## Fe2KS3 (Cmcm)
DFT-LDA results
remark: doubtful: it includes the strain energy of another functional's geometry
formation energy per atom: -0.86 eV atom⁻¹